DFT results

the product complex of the gas-phase ligand exchange Co(acac)2 + AlH3 → CoH(acac) + AlH2(acac) (quartet; acac: acetylacetonate) was studied in ωB97X-D3(BJ), where its Al-O distance (bond that the reaction forms) equals 1.83 Å and its Al-O Mayer bond order (bond that the reaction forms) equals 1.42.

the first transition state in the aqueous cleavage of the Al-O bond of [Al(OH)3-OSi(OH)3]⁻ (a cluster model of a silicate of Al) by HF2⁻ (3 further explicit waters, etchant at 1 mol/L, a path on which the metal first binds the new group; at this point: Al-F forms) was studied in B3LYP-D4/C-PCM (remark: continuum solvation is poor at so high a charge), where its Al-O distance (bond to the leaving group) equals 1.759 Å, its magnitude of the imaginary frequency equals 152 cm-1, its Al-F distance (forming bond) equals 2.423 Å and its angle between the forming bond and the bond to the leaving group equals 83 degrees.

Within B3LYP-D4/C-PCM, the second transition state in the aqueous cleavage of the Al-O bond of Al(OH)2(H2O)-OSi(OH)3 (a cluster model of a silicate of Al) by NH3 (3 further explicit waters, etchant at 1 mol/L, a path on which the metal first binds the new group; at this point: 2 H transfers) is found to have a Al-O distance (bond to the leaving group) of 1.935 Å and a magnitude of the imaginary frequency of 334 cm-1.

Within ωB97X-D3(BJ), the product complex of the gas-phase ligand exchange Cu(P(CH3)3)(acac) + AlH3 → CuH(P(CH3)3) + AlH2(acac) (singlet; acac: acetylacetonate) is found to have a Al-O distance (bond that the reaction forms) of 1.85 Å and a Al-O Mayer bond order (bond that the reaction forms) of 1.28.

the vapor-phase conversion of Pt(acac)2 and AlH3 into PtH(acac) and AlH2(acac) via exchange of ligands (acac: acetylacetonate) was studied in ωB97X-D3(BJ), where its Al-O distance (new bond in the second product) equals 1.84 Å, its Al-O Mayer bond order (new bond in the second product) equals 1.38 and its Hirshfeld charge on the Al in the second product equals 0.41 e.

the gas-phase reaction Al(CH3CH(CH3)O)(CH3)2 + Si(OH)(OSiH3)3 → Al(OSi(OSiH3)3)(CH3)2 + CH3CH(CH3)OH (second reactant: a molecular model of a lone silanol; surface modeled: silica) was studied in ωB97X-D3(BJ) (remark: the new group bends back onto the metal, which a surface may not allow), where its Al-O distance (new bond in the first product) equals 1.73 Å, its Al-O Mayer bond order (new bond in the first product) equals 1.01 and its Hirshfeld charge on the Al in the first product equals 0.56 e.

Within ωB97X-D3(BJ), the transition state of the gas-phase ligand exchange Pt(acac)2 + AlCl3 → Pt(acac)Cl + Al(acac)Cl2 (singlet path; acac: acetylacetonate) is found to have a Al-O distance (forming bond) of 1.87 Å and a Al-O Mayer bond order (forming bond) of 0.64.

Within ωB97X-D3(BJ), the gas-phase reaction Al(CH3CH(CH3)O)(CH3)2 + cyclo[OSiH2OSiH2OSiH2] → Al(OSiH2OSiH2OSiH2OCH(CH3)2)(CH3)2 (second reactant: a molecular model of a siloxane ring of three Si; surface modeled: silica) (remark: the new group bends back onto the metal, which a surface may not allow; the bond is only partly broken in the product) is found to have a Al-O distance (broken bond, in the product) of 1.96 Å, a Al-O Mayer bond order (broken bond, in the product) of 0.43, a Al-O distance (new bond in the product) of 1.75 Å, a Al-O Mayer bond order (new bond in the product) of 0.96, a Si-O distance (new bond in the product) of 1.68 Å and a Si-O Mayer bond order (new bond in the product) of 0.92.

the gas-phase protolysis Al(CH3)3 + HCOOH → Al(HCOO)(CH3)2 + CH4 was studied in ωB97X-D3(BJ), where its Al-O distance (new bond in the first product) equals 1.94 Å, its Al-O Mayer bond order (new bond in the first product) equals 1.17, its Hirshfeld charge on the Al in the first product equals 0.56 e, its H-C distance (new bond in the second product) equals 1.10 Å and its H-C Mayer bond order (new bond in the second product) equals 1.00.

Within B3LYP-D4/C-PCM, the first TS on the Al–O cleavage pathway for F⁻ attack on the Al2O3 model cluster AlF2(H2O)-OAl(OH)2(H2O) in aqueous solution (3 further explicit waters, etchant at 1 mol/L, a path on which the metal first binds the new group; at this point: Al-F forms and H transfer) is found to have a Al-O distance (bond to the leaving group) of 1.814 Å, a magnitude of the imaginary frequency of 144 cm-1, a Al-F distance (forming bond) of 2.378 Å and an angle between the forming bond and the bond to the leaving group of 81 degrees.

the second activated complex formed when an aqueous HF2⁻ ion cleaves the aluminum–oxygen bond of the Al2O3 model compound Al(OH)F(H2O)-OAl(OH)2(H2O) (3 further explicit waters, etchant at 1 mol/L, a path on which the metal first binds the new group; at this point: Al-F forms) was studied in B3LYP-D4/C-PCM, where its Al-O distance (bond to the leaving group) equals 1.865 Å, its magnitude of the imaginary frequency equals 132 cm-1, its Al-F distance (forming bond) equals 2.592 Å and its angle between the forming bond and the bond to the leaving group equals 66 degrees.

Within B3LYP-D4/C-PCM, the first intermediate in the aqueous cleavage of the Al-O bond of AlF2(H2O)-OAl(OH)2(H2O) (a cluster model of Al2O3) by HF2⁻ (3 further explicit waters, etchant at 1 mol/L, a path on which the metal first binds the new group; at this point: with the bond whole and a new group other than water on the metal) is found to have a Al-O distance (bond to the leaving group) of 1.951 Å.

the second intermediate in the aqueous cleavage of the Al-O bond of AlF2(H2O)-OAl(OH)2(H2O) (a cluster model of Al2O3) by H2O2 (keeping its O-O bond) (3 further explicit waters, etchant at 1 mol/L, a path on which the metal first binds the new group; at this point: with the bond whole and a new group other than water on the metal) was studied in B3LYP-D4/C-PCM, where its Al-O distance (bond to the leaving group) equals 1.852 Å.

Within ωB97X-D3(BJ), the reactant complex of the gas-phase reaction Al(CH3CH(CH3)O)(CH3)2 + SiF(OH)(OSiH3)2 → Al(OSiF(OSiH3)2)(CH3)2 + CH3CH(CH3)OH (singlet; second reactant: a molecular model of a silanol beside a fluoride; surface modeled: silica) is found to have a Al-O distance (bond that the reaction breaks) of 1.76 Å, a Al-O Mayer bond order (bond that the reaction breaks) of 0.90, a H-O distance (bond that the reaction breaks) of 1.01 Å, a H-O Mayer bond order (bond that the reaction breaks) of 0.81, a Al-O distance (bond that the reaction forms) of 3.18 Å and a Al-O Mayer bond order (bond that the reaction forms) of 0.04.